* aluminum nitride, Be–Ca defect pair (Be$_\text{Al}$–Ca$_\text{Al}$), charge -1, spin 1/2, about C1 symmetry, nucleus: N with 1 Be at 1.79 Å, 2 Al at 1.90 to 1.92 Å and 1 Ca at 2.21 Å, with the most spin: HSE06 isotropic hyperfine parameter A$_{iso}$ of ¹⁴N 28.1 MHz, ¹⁴N anisotropic hyperfine constant b (A∥ = a + 2b) 35.7 MHz, ¹⁴N quadrupole coupling constant e²qQ/h 5.01 MHz, asymmetry parameter of the electric-field-gradient (EFG) tensor 0.05, N↑ − N↓ in the atom's Voronoi cell 0.752 electrons, site-projected net spin of s character (PAW sphere) 0.020 electrons
* HZO in Pc, no. 7, Ga–N defect pair (Ga$_\text{Hf}$–N$_\text{O}$), polar orthorhombic phase, Hf and Zr in alternate (001) planes, charge +3, spin 1/2, on the O site with 1 Hf and 2 Zr at a mean 2.11 Å, about C1 symmetry, nucleus: N with 2 O at 1.30 to 1.35 Å and 1 Ga at 1.93 Å, part of the defect and with the most spin: DD-PBE0 on HSE06 geometries isotropic hyperfine parameter A$_{iso}$ of ¹⁴N 41.2 MHz, ¹⁴N anisotropic hyperfine constant b (A∥ = a + 2b) 32.2 MHz, ¹⁴N quadrupole coupling constant e²qQ/h 4.60 MHz, N↑ − N↓ in the atom's Voronoi cell 0.528 electrons
* gallium nitride, O–vacancy defect pair (O$_\text{N}$–V$_\text{N}$), charge +1, spin 1/2, about Cs symmetry, nucleus: N with 4 Ga at 1.94 Å, 4.83 Å from the atom with the most spin, mean of 2 alike: HSE06 isotropic hyperfine parameter A$_{iso}$ of ¹⁴N 16.4 MHz, ¹⁴N anisotropic hyperfine constant b (A∥ = a + 2b) 1.89 MHz, ¹⁴N quadrupole coupling constant e²qQ/h 0.36 MHz, asymmetry parameter of the electric-field-gradient (EFG) tensor 0.40, N↑ − N↓ in the atom's Voronoi cell 0.041 electrons, site-projected net spin of s character (PAW sphere) 0.006 electrons
* beta-silicon nitride in P6$_{3}$/m, no. 176, Ag in an interstitial position (Ag$_\text{i}$), charge 0, spin 1/2, about C3h symmetry, nucleus: N with 3 Si at 1.73 to 1.74 Å, 5.23 Å from the atom with the most spin, mean of 3 alike: PBEsol on HSE06 geometries isotropic hyperfine parameter A$_{iso}$ of ¹⁴N 1.61 MHz, ¹⁴N anisotropic hyperfine constant b (A∥ = a + 2b) 0.08 MHz, ¹⁴N quadrupole coupling constant e²qQ/h -2.21 MHz, N↑ − N↓ in the atom's Voronoi cell 0.002 electrons
* h-boron nitride, C–vacancy defect pair (C$_\text{B}$–V$_\text{B}$), at the measured lattice, charge -1, spin 1/2, about Cs symmetry, nucleus: N with 2 B at 1.39 Å, with the most spin: HSE06 isotropic hyperfine parameter A$_{iso}$ of ¹⁴N 106 MHz, ¹⁴N anisotropic hyperfine constant b (A∥ = a + 2b) 22.7 MHz, ¹⁴N quadrupole coupling constant e²qQ/h -0.81 MHz, asymmetry parameter of the electric-field-gradient (EFG) tensor 0.49, N↑ − N↓ in the atom's Voronoi cell 0.458 electrons, site-projected net spin of s character (PAW sphere) 0.041 electrons
* disilicon dinitride oxide in Cmc2$_{1}$, no. 36, Al–Al defect pair (Al$_\text{Si}$–Al$_\text{Si}$), charge +1, spin 3/2, about C1 symmetry, nucleus: N with 2 Si at 1.77 Å and 1 Al at 1.90 Å, 2.88 Å from the atom with the most spin: r²SCAN on HSE06 geometries (remark: in a test radical the isotropic part was over 25% off the all-electron value) isotropic hyperfine parameter A$_{iso}$ of ¹⁴N 12.8 MHz, ¹⁴N anisotropic hyperfine constant b (A∥ = a + 2b) 10.3 MHz